r²SCAN run on tetragonal ThAlLa₂SrN₃ (I4mm) finished: net magnetic moment = 0.00 μB/atom